| crystal | symmetry | case | functional | remark | result |
|---|---|---|---|---|---|
| PdTeSe | P3m1 | neutral V_Te defect, 27 atoms per supercell, pure elements as reference | GGA-PBE | doubtful: it includes the strain energy of another functional's geometry | ΔEf 1.22 eV |
| Li4SiO4 | Cmcm | - | GGA-PBE | - | bulk elastic modulus 91 GPa |
| HgZnTe2 | R3m | - | LDA | - | atomic volume 30.5 Å3/atom |
| SrCa7 | P-6m2 | - | LDA | - | ΔH_mix from the P63/mmc end members Sr and Ca 4.312 meV atom⁻¹ |
| SrPdPt | Imma | - | GGA-PBEsol | - | electronic density of states near the Fermi level (within about 0.4 eV) 0.520 states/eV per atom; E_mix (ref. SrPt2 and SrPd2, both Fd-3m) -6.005 meV atom⁻¹ |
| (11-20)-oriented InBP2 surface | R3m | 3.6-Å-thick slab | GGA-PBEsol | - | conduction band minimum below the vacuum level 4.26 eV |
| (110)-oriented L10 NiCu surface | P4/mmm | 8.7-Å-thick slab | GGA-PBE | - | E_vac − EF 4.91 eV |
| ZrSi5N8 | I-4 | vanadium dopant on a Si site (site 1 of 2), on 1 of 10 sublattice sites | WC | - | highest spin magnetic moment among all atomic sites 0.647 μB |
| B4PN3 | - | freestanding sheet | GGA-PBE | - | average nearest-neighbor distance 1.518 Å; thickness t measured between outermost atomic centres 0.000 Å; unit-cell edge length a 5.405 Å; average distance from N to its 3 nearest neighbors 1.504 Å; average distance from P to its 3 nearest neighbors 1.746 Å |
| orthorhombic CaCl2 | Pnnm | (010) surface, 13.0 Å film | GGA-PBEsol | - | conduction band minimum below the vacuum level 2.52 eV |
| Cu5Al | P2/m | - | GGA-PBE | - | electronic density of states near the Fermi level (within about 0.4 eV) 0.316 states/eV per atom |
| Pd12Zr2GeSi3 | P-6 | - | PET-OMAD-S (machine-learned potential) | - | elastic constant C44 47.57 GPa; highest Gamma-point phonon wavenumber of the calculated cell 325.1 cm^-1; Poisson's ratio νH in the Hill approximation 0.399; longitudinal sound velocity vl (polycrystalline) 4.817 km/s; transverse wave speed cT in a polycrystalline solid 1.978 km/s; θD^el 271.8 K |
| (010)-oriented alpha-PbF2 surface | Pnma | 7.7-Å-thick slab | GGA-PBEsol | - | surface energy σ 0.28 J/m2 |
| (010)-oriented TaNbCN surface | Cm | 4.5-Å-thick slab | LDA | - | E_vac − EF 4.00 eV |
| NbP | I4_1md | Zr_Nb defect, on 1 of 18 sublattice sites | PET-OMAD-S (machine-learned potential) | - | substitution energy -0.38 eV |
| (11-20)-oriented HfZrN2 surface | P-6m2 | 9.4-Å-thick slab | GGA-PBEsol | - | surface energy σ 2.82 J/m2 |